First-principles data

Formula, Symmetry, Functional, Formation energy [eV/atom]
tetragonal AgAl3As2Te2, #115, DFT (r2SCAN), -0.50
MgVGe, P4/nmm, DFT (PBEsol), -0.28
orthorhombic Mo3WIr2Ni2, #42, optPBE-vdW, -0.15
RuPtP, F-43m, SOGGA, -0.54
KIF2, P63/mmc, DFT (LDA), -2.14
monoclinic CsRbAg2BrCl3, #8, PET-MAD-S 1.6 (machine-learned potential), -1.42
NbSi, Pnma, r²SCAN-L, -0.50
Nb2WTiC4, P3m1, DFT (r2SCAN), -0.26
monoclinic Ta2NbSe6H3, #8, rev-vdW-DF2, -0.79
monoclinic Cd2GeSiAs2P2, #5, DFT (PBEsol), -0.11
tetragonal MgLa2Zn3Al4, #115, DFT (LDA), -0.40
tetragonal LaRu2Ge2, #139, DFT (PBEsol), -0.68